First-principles data

Task: estimate the ωB97M-V//r2SCAN+rVV10 result for the etch step *Ga + *OH + HF(g) + HF(g) → *Ga-F + HF(g) + H2O(g) (HF turning OH into H2O, with a second HF as the proton's relay) on GaAs(110), with one OH on each top Ga and one H on each top As (1.35 nm² cell) (remark: not checked against measurements; the surface is metastable, as it has a lower form).
Answer: ΔEco-ads of the two molecules prior to reaction (negative means binding) -1.29 eV, net reaction energy including product desorption, relative to the separated reactants -0.38 eV, energy of the adsorbed product state with respect to the separated reactants -1.46 eV and E_des of both gaseous products 1.08 eV

Task: estimate the transition-state theory on r2SCAN+rVV10 result for the reaction [C4H9S]* + AlMe3 → Me* + [C4H9S]AlMe2* (AlMe3 = trimethylaluminium) at a full inhibitor layer of butanethiol (bound by BuSH → C4H9S* + ½ H2; 5.7 per nm²), less one molecule per cell, on Ru (0001), bare (in-plane cell area 1.57 nm², pressure of the gas 10 Pa) (remark: not checked against measurements; from a constrained structure, not a true saddle; the top may be a constrained point on the way into the layer; with estimated vibrations).
Answer: log10 of the attempt frequency for reaction from the adsorbed state in s⁻¹ at 250 °C 12.1 and log10 of the forward rate constant from the adsorbed state (s⁻¹) at 250 °C 9.6

Task: estimate the HSE06 hybrid DFT result for an interstitial O2 molecule in 1:4:1 amorphous In-Ga-Zn oxide (ratio In:Ga:Zn) (at a site beside a void where it rests at charge 0 as a triplet O2 molecule, with O bonded to Zn at 2.37 Å, and O bonded to Zn at 2.50 Å, Fermi level at the conduction band minimum, against O2 gas) (remark: a learned potential made the glass; not checked against measurements, and a related check on crystals missed; without dispersion; one site in one model).
Answer: energy required to form the defect in charge state 0 0.89 eV, energy required to form the defect in charge state -1 -0.12 eV and energy required to form the defect in charge state -2 -0.40 eV

Q: What does HSE06 hybrid DFT give for wurtzite AlN with Y on 25% of the cation sites, with the dopants confined to every second basal plane (stress-free, Al36Y12N48 cell) (remark: this method missed its lab check)?
A: The calculated VBM–CBM gap (counting any defect levels) is 3.80 eV.

Task: estimate the ωB97M-V//ωB97X-D3(BJ) result for the gas-phase dissociation SnCl(NMe2)2⁻ → SnCl(NMe2)⁻ + NMe2 (remark: not checked against measurements).
Answer: ΔE of dissociation at 0 K 2.55 eV

Task: estimate the r2SCAN meta-GGA result for an O atom (bonded to 3 Ga; 2.16 Å from the defect) at interstitial H (charge +1; as a hydroxyl; nearest metals Ga at 2.3 Å, Ga at 2.6 Å, Ga at 2.7 Å, Ga at 2.8 Å and Ga at 2.9 Å) in amorphous Ga2O3 (remark: not checked against measurements; a learned potential made the glass; includes a lasting rearrangement of the glass; without the cell's charged background, about 0.2 eV higher per unit of positive charge; with the core hole its sign may differ).
Answer: initial-state ΔBE(O 1s) vs. the O mean in the defect-free film 0.74 eV and O 1s binding energy shift in the initial-state approximation, relative to the same atom without the defect 0.31 eV

Task: estimate the RPBE result for an isolated Cu adatom on clean Ta-terminated θ-TaN(0001) (remark: the same calculation in r2SCAN+rVV10 missed its lab check on barriers).
Answer: Ed (hopping, easiest direction) 0.148 eV

Task: estimate the r2SCAN on HSE06 geometries result for a pair made of an aluminum substitutional and a boron substitutional in diamond cubic Si (Fd-3m) (charge -1, spin 1/2, about C3v symmetry, nucleus: Si with 1 B at 2.04 Å and 3 Si at 2.39 to 2.40 Å, 2.04 Å from the atom with the most spin, mean of 3 alike) (remark: probably depends on the cell's size; rough, as it's sensitive to the k-mesh; the isotropic part lacks core polarization).
Answer: isotropic hyperfine interaction with the ²⁹Si nucleus 8.08 MHz and A_dip(²⁹Si) (A∥ = A_iso + 2A_dip) -1.52 MHz

Task: estimate the LAK + Boltzmann transport with a constant mean free path result for Mo2C (Pbcn) (r2SCAN structure, axes a < c < b) (remark: not checked against measurements).
Answer: transverse ordinary magnetoresistance Δρ/ρ0 (three-axis mean, B × mean free path = 100 T·nm) 3.1 %, transverse ordinary magnetoresistance Δρ/ρ0 (three-axis mean, B × mean free path = 1000 T·nm) 62 %, orbital LMR at B × MFP = 100 T nm (mean of three axes) 1.6 % and orbital LMR at B × MFP = 1000 T nm (mean of three axes) 26 %

Q: What does r2SCAN+rVV10 give for a top Si atom (originally bonded to 3 O and 1 F) carrying 1 OiPr (the surface has 1 F fewer) on α-cristobalite SiO2(101) with 4.9 F per nm² (1.63 nm² cell)?
A: The atoms-in-molecules (AIM) Bader charge of Si is 3.35 e, the summed ligand Bader charge is -0.80 e, the Δz(Si), outward positive is 0.06 Å, the smallest bond length linking the silicon atom to the surface is 1.62 Å and the number of surface atoms still bonded to the Si atom is 3.

Q: What does HSE06 hybrid DFT give for a boron-vacancy complex in α-Ge (at the experimental lattice constants, 0 charge state, spin-1/2, near-Cs symmetry) (remark: sensitive to the k-mesh)?
A: The total net spin on boron atoms is 0.00 electrons and the total net spin on germanium atoms is 1.00 electrons.

Task: estimate the r2SCAN with spin–orbit coupling result for Ni3Si (Pm-3m) (remark: not checked against measurements).
Answer: total Fermi surface area, summed over both spins 12.5 Å⁻², average Fermi velocity 1.84 ×10⁵ m/s and electronic density of states at the Fermi energy, N(EF) 0.567 states/(eV atom)

Q: What does ωB97M-V/C-PCM//B3LYP-D4 give for the aqueous reaction H2O2 + H14Si9 (SMILES [SiH2]1[SiH]2[SiH2][SiH]3[SiH2][SiH]1[SiH2][SiH]3[SiH2]2) → H2O + H14OSi9 (SMILES O1[SiH2][SiH]2[SiH2][SiH]3[SiH2][SiH]1[SiH]([SiH2]2)[SiH2]3) (un-ionized molecules at 1 M in pure water, without explicit solvation) (remark: checked against only a few measurements)?
A: The Gibbs free energy change for the reaction at 25 °C is -473.8 kJ/mol.

Task: estimate the scalar-relativistic r2SCAN result for an isolated neutral Na–K atom pair (zero of energy at infinitely separated atoms, lowest electronic state obtained) (remark: not checked against measurements).
Answer: interatomic potential at 0.9 Å 85.30 eV, interatomic potential at 1 Å 60.82 eV, interatomic potential at 1.1 Å 43.46 eV, interatomic potential at 1.2 Å 30.59 eV, interatomic potential at 1.3 Å 21.23 eV and interatomic potential at 1.4 Å 14.65 eV

Task: estimate the r2SCAN meta-GGA result for an O atom (bonded to 1 In, 1 Ga and 1 Zn; 3.79 Å from the defect) at interstitial H (charge -1; as a hydroxyl; nearest metals In at 2.4 Å, Zn at 2.5 Å, In at 2.5 Å, In at 2.8 Å and In at 2.9 Å) in amorphous indium gallium zinc oxide with an atomic ratio of In:Ga:Zn = 4:1:1 (remark: such values missed their lab check; a learned potential made the glass; metals trap two of the electrons, and in HSE06 such forms are almost never as stable as charge +1; includes a lasting rearrangement of the glass).
Answer: ¹⁷O NMR quadrupolar coupling parameter C_Q 4.33 MHz and quadrupolar asymmetry parameter ηQ 0.49

Task: estimate the r2SCAN+rVV10 result for a full inhibitor layer of imidazole (bound by imidazole → C3H3N2* + ½ H2) on W (110), bare (6.1 molecules per nm² in a 1.48 nm² surface cell) (remark: this method missed its lab check on layers' densities and losses).
Answer: mean ΔE_rxn per molecule -1.79 eV and reaction energy for refilling the vacancy left by the most weakly bound molecule -1.47 eV